First-principles data

* aqueous-phase rupture of the Zr–N linkage in Zr(OH)3-NHZr(OH)3, a molecular model of surface-oxidised zirconium nitride, by HF together with H3O⁺, microsolvated by 3 additional H2O, c(preassociated etchant) = 1 mol/L, entering ligand first adds to the metal center: PBE0-D3(BJ)/SMD//B3LYP-D4 (remark: this method missed its lab check; the change with temperature is unreliable; the metal has fewer neighbors than in many solids, so may react far more easily than its film; the metal may hold too few waters; ωB97M-V's barriers on metals are below measured ones; forms with a further bridge, which can be much lower, were left out) log10 of the reaction rate per bond in 1/s from the Eyring equation at 80 °C with the preassociated etchant complex at 1 M 4.1
* fluorinated α-Al2O3(0001), with 10.2 F per nm², reaction Al* + CH3CN(g) → Al(CH3CN)* at a top Al atom (originally bonded to 3 F and 3 O), in a rebuilt form of the surface, 1.37 nm² cell: rev-vdW-DF2//r2SCAN+rVV10 (remark: not checked against measurements; the surface has many rebuilt forms, and lower ones may exist) reaction energy of the ligand's uptake -1.91 eV
* product complex of the gas-phase ligand exchange Sc(N(CH3)2)3 + AlCl3 → Sc(N(CH3)2)2Cl + Al(N(CH3)2)Cl2, spin singlet: PBE0-D3(BJ)//ωB97X-D3(BJ) (remark: not checked against measurements) enthalpy at 298 K with respect to the infinitely separated reactants -349.9 kJ mol⁻¹
* reaction (Cp)* → cyclo[CCHCHCHCH]* + H* on Al/Cu-terminated η2-CuAl(001) (axes b < c < a): optB88-vdW//rev-vdW-DF2 (remark: the same calculation in rev-vdW-DF2 missed its lab check) transition-state energy relative to the adsorbed reactant 1.41 eV
* short-circuited Ru(0001)/Pca2_1-HfO2(111)/Ru(0001) heterostructure, 6 cation planes thick, hcp Ru strained to fit the film, abrupt single-domain model, polarization counted from cubic fluorite, polarized from bottom to top, with one O vacancy just above cation plane 4 from the bottom (by its place in the cubic fluorite), on a site that is fourfold in the bulk, one per 45 Å², neutral cell: PBEsol on r2SCAN+rVV10 geometries (remark: not checked against measurements) E_f(vacancy) (vs. O2 at 0 K, uncorrected) 6.20 eV
* VN/Ga0.67Sc0.33N/VN stack in short circuit ((0001)-oriented wurtzite film, N-terminated (111) electrodes), single-domain film of 8 cation layers, zigzag-chain ordering of the minority cation, abrupt interfaces, rocksalt VN coherently strained to the film: r2SCAN+rVV10 (remark: not checked against measurements) lower principal misfit strain in the electrode fitted to the film (+ tensile, − compressive) -1.2 %, major principal strain imposed on the electrode to fit the film (positive in tension) -1.2 %
* [Ca(C2H6O7P2)(H2O)5](aq) + H2O ⇌ [Ca(C2H5O7P2)(H2O)6]⁻(aq) + H⁺(aq), ligand, in any protonation state: 1-hydroxyethane-1,1-diphosphonate: r2SCAN-D4/SMD//B3LYP-D4 with no outer waters and a literature proton hydration energy (remark: the same calculation in ωB97M-V/SMD missed its lab check; the method's mean absolute error on like measurements is 4.0 log units) acid dissociation constant (pKa) at 25 °C 9.4
* Se at the S position paired with a vacancy of S across the layer in a free-standing 2H-MoS2 monolayer: r2SCAN+rVV10 lowest-energy charge state for a mid-gap Fermi level 0.00 e
* TiN(111) slab capped by a complete layer of NH in place of the next N plane, F atom (in F4S, which has no bond to the surface; bonded to S; accepting an H bond from N; one of 2 alike) of reacted SF6 (split into F4S (with no bond to the surface) and 2 × F (on Ti)), surface coverage 1.08 nm⁻²: RPBE ΔSCF on r2SCAN+rVV10 geometries (remark: its lab check passed, but had no case like this; an idealized termination; other products may be lower; a charge-transfer final state, so the main line may lie higher) F 1s BE (vs. EF, one-point calibration to experiment) 685.24 eV
* HfZrO4 (Pc), N on O's site next to W on Hf's site, polar orthorhombic phase, Hf and Zr in alternate (001) planes, charge -1, spin 1, on the O site with 2 Hf and 2 Zr at a mean 2.19 Å, about C1 symmetry, nucleus: Hf with 6 O at 2.06 to 2.24 Å and 1 N at 2.19 Å, 3.42 Å from the atom with the most spin: HSE (remark: hardly checked against measurements for such a metal; the isotropic part lacks core polarization) ¹⁷⁷Hf Fermi contact hyperfine interaction 13.7 MHz, axial part (A∥ − A_iso)/2 of the ¹⁷⁷Hf hyperfine tensor 0.53 MHz
* cubic diamond (carbon), boron interstitial, M_tot = 0 μ_B at q = +1, M_tot = 1 μ_B at q = 0, metastable state at q = +1: r2SCAN + one-dimensional multiphonon theory with HSE06 coupling (remark: other routes probably dominate; such values missed their lab check badly, and real capture can be far faster) direct multiphonon-emission cross section for valence-band hole capture at 300 K, q = 0 7e-19 cm²
* SiH3N(CH3)2* → N(CH3)2* + SiH3* on Co/Si-terminated CoSi(100) with 13.7 Si/nm² preadsorbed, 1.17 nm² surface supercell: RPBE//rev-vdW-DF2 transition-state energy relative to the adsorbed reactant 0.48 eV, ETS relative to the gas-phase reactant 0.44 eV
* amorphous In-Ga-Zn oxide (In:Ga:Zn = 1:3:6), Zn atom (bonded to 4 O; 3.37 Å from the defect) at an O vacancy (charge 0; the missing O was bonded to 1 Ga and 2 Zn; nearest metals Zn at 1.3 Å, Ga at 1.6 Å, Ga at 2.8 Å, Zn at 2.9 Å and Zn at 3.4 Å): r²SCAN (remark: such values missed their lab check; a learned potential made the glass) C_Q (e²qQ/h) of ⁶⁷Zn 18.0 MHz, asymmetry parameter η of the electric field gradient tensor 0.73
* Hf/C co-substituted B1-Al0.75Sc0.25N (Hf on 2.08% of cation sites, C on 2.08% of anion sites), stress-free, Al35Sc12HfCN47 SQS supercell, one configuration: GGA-PBEsol (remark: the same calculation in r2SCAN+rVV10 missed its lab check) energy referenced to the wurtzite polymorph 69.5 meV per formula unit
* the reaction CH3C(C)CH2* → CH3C(C)CH* + H* on Si-terminated Mo5Si3(110): rev-vdW-DF2 (remark: not checked against measurements) reaction energy relative to isolated adsorbed species, without coadsorbate interactions 0.13 eV
* hydroxylated monoclinic ZrO2(-111), with 4.5 bridging OH per nm², surface Zr atom (bonded to 6 O, and to O and C of the adsorbate; 1.3 Å below the adsorbate-free surface's top heavy atom) beside intact adsorbed CO2, coverage 0.75 per nm²: r2SCAN on r2SCAN+rVV10 geometries (remark: a bond of the surface opens) Bader charge on Zr in the ground state 2.66 e, Bader charge of Zr with the core hole (hole charge included) 2.70 e